First-principles data

La4Pt2Bi [Cmcm] by r²SCAN+rVV10, from the Fermi surface -> mean plasma energy ħω_p 2.13 eV
Ba4O3 [R-3m] by r²SCAN, from the Fermi surface -> mean plasma energy ħω_p 2.37 eV
Sc3Se [Cmcm] by r²SCAN, from the Fermi surface -> mean plasma energy ħω_p 1.98 eV
κ-Hf9W4Co by r²SCAN, from the Fermi surface -> mean plasma energy ħω_p 1.84 eV
LiMgAg3 [P21/m] by r²SCAN, from the Fermi surface -> mean plasma energy ħω_p 6.99 eV
SrIrAs [P213] by r²SCAN+rVV10, from the Fermi surface -> mean plasma energy ħω_p 2.59 eV
Pd3Bi2Te2 [C2/m] by r²SCAN+rVV10, from the Fermi surface -> mean plasma energy ħω_p 3.39 eV
shandite-type Pd3Tl2S2 by r²SCAN+rVV10, from the Fermi surface -> mean plasma energy ħω_p 2.89 eV
MoTcB [Cmcm] by r²SCAN, from the Fermi surface -> mean plasma energy ħω_p 6.29 eV
SrPtSn [Pnma] by r²SCAN, from the Fermi surface -> mean plasma energy ħω_p 3.41 eV
maslovite (BiPtTe) by r²SCAN+rVV10, from the Fermi surface -> mean plasma energy ħω_p 3.90 eV
Sr2Zn3Ge [Pmm2] by r²SCAN, from the Fermi surface -> mean plasma energy ħω_p 4.04 eV
Mg2RuSn [F-43m] by r²SCAN, from the Fermi surface -> mean plasma energy ħω_p 5.45 eV
Cs4BaI5 [I4/m] by r²SCAN, from the Fermi surface -> mean plasma energy ħω_p 1.73 eV
Ba3In [Pnma] by r²SCAN, from the Fermi surface -> mean plasma energy ħω_p 0.61 eV
PdCd2In [F-43m] by r²SCAN, from the Fermi surface -> mean plasma energy ħω_p 7.47 eV